a-SiO₂ slab with 4.1 surface OH per nm², reaction O-H* + MoO2Cl2 → O-MoO2Cl* + HCl at a full inhibitor layer of phenylphosphonic acid (bound by PhPO3H2 + OH* → PC6H6O3* + H2O; 3.4 per nm²), 10 Pa gas pressure, 1.45 nm² cell / transition-state theory on r2SCAN+rVV10 (remark: not checked against measurements; a higher saddle may lie on the way; a surface atom is drawn up, over an unknown barrier; an unconfirmed saddle; one patch of a glass that a learned potential made; the slab has a lower form; with estimated vibrations) / log10 of the net turnover frequency in s⁻¹ at 250 °C, neglecting competing reactions: -13.2 / log10 of the net turnover frequency in s⁻¹ at 400 °C, neglecting competing reactions: -10.5 / log10 of the net turnover frequency in s⁻¹ at 550 °C, neglecting competing reactions: -8.7
pristine (100) surface of TiN, reaction Ru(cymene)(chd) → Ru(chd)* + cymene* (Ru(cymene)(chd) = (1,3-cyclohexadiene)(p-cymene)ruthenium) at a full inhibitor layer of butanethiol (bound by BuSH → C4H9S* + ½ H2; 5.6 per nm²), 10 Pa gas pressure, 1.78 nm² cell / transition-state theory on r2SCAN+rVV10 (remark: not checked against measurements; a structure isn't fully relaxed; a surface atom is drawn up, over an unknown barrier; from a constrained structure, not a true saddle; its electronic state is in doubt; the reference layer relaxed to a lower form; the top may be a constrained point on the way into the layer; with estimated vibrations) / log10(A / s⁻¹) for the reaction from the adsorbed state at 250 °C: 12.6 / log k (base 10, k in s⁻¹) for the surface reaction from the adsorbed state at 250 °C: -69.9
aminated (001) surface of monoclinic HfO₂ with bridging NH₂ and OH densities of 3.8 and 3.8 nm⁻², respectively, reaction N-H* + MoO2Cl2 → N-MoO2Cl* + HCl at a full inhibitor layer of aniline (bound by aniline + NH2* → C6H6N* + NH3; 3.8 per nm²), less one molecule per cell,, 10 Pa gas pressure, 1.06 nm² cell / transition-state theory on rev-vdW-DF2//r2SCAN+rVV10 (remark: not checked against measurements; the slab has a lower form; with estimated vibrations) / activation energy from the local Arrhenius slope for gaseous product desorption at 400 °C: 0.48 eV / lg(k_des/s⁻¹) for gaseous product desorption, T = 400 °C: 11.9
clean Cu(100) surface, tricarbonyl(trimethylenemethane)ruthenium adsorbed on a full inhibitor layer of (dimethylamino)trimethylsilane (bound by SiMe3(NMe2) → SiC5H14N* + ½ H2; 2.0 per nm²), simulation cell cross-section 1.01 nm² / r2SCAN+rVV10 (remark: not checked against measurements) / molecular E_ads, negative for exothermic adsorption: -0.58 eV
clean W(110) surface, reaction HfCp(NMe2)3 → Hf(C5H5)(NMe2)2* + NMe2* (HfCp(NMe2)3 = (cyclopentadienyl)tris(dimethylamido)hafnium) at a full inhibitor layer of (dimethylamino)dimethyl(octyl)silane (bound by SiMe2(nOct)(NMe2) → SiC11H26N* + CH3*; 1.3 per nm²), simulation cell cross-section 1.48 nm² / optB88-vdW//r2SCAN+rVV10 (remark: not checked against measurements; an unconfirmed saddle; the inhibitors move aside, over an unknown barrier) / transition-state level, with the zero of energy at the separated reactants: 0.69 eV / activation barrier relative to the adsorbed state: 1.90 eV / shift of the transition-state energy by the inhibitor, inhibited less uninhibited surface, each at its best site: 2.93 eV
Ru(0001) slab carrying a complete H adlayer in the fcc hollows, reaction RuCp2 → C10H9Ru* + H* (by C-H scission; RuCp2 = bis(cyclopentadienyl)ruthenium), 10 Pa gas pressure, 1.01 nm² cell / transition-state theory on r2SCAN+rVV10 (remark: this method missed its lab check on sticking probabilities; another reaction may be faster) / Arrhenius activation energy of the reaction from the adsorbed state at 250 °C: 1.29 eV / log10(A / s⁻¹) for the reaction from the adsorbed state at 250 °C: 12.4 / log k (base 10, k in s⁻¹) for the surface reaction from the adsorbed state at 250 °C: 0.0 / log10(k_−1/s⁻¹) for the reverse step at 250 °C: 11.6 / log10 of the reactive uptake coefficient at 250 °C: -10.9
a-Al₂O₃ slab with 7.2 surface OH per nm², reaction MoCl5 → MoCl4* + Cl* at a full inhibitor layer of octylphosphonic acid (bound by OctPO3H2 → OctPO3H2*; 4.5 per nm²), 10 Pa gas pressure, 1.11 nm² cell / transition-state theory on r2SCAN+rVV10 (remark: not checked against measurements; from a constrained structure, not a true saddle; one patch of a glass that a learned potential made; the final products' energy is unknown; the reference layer relaxed to a lower form; the slab has a lower form; with estimated vibrations) / log10 of the net turnover frequency in s⁻¹ at 250 °C, neglecting competing reactions: -43.9 / log10 of the net turnover frequency in s⁻¹ at 400 °C, neglecting competing reactions: -34.6 / log10 of the net turnover frequency in s⁻¹ at 550 °C, neglecting competing reactions: -28.7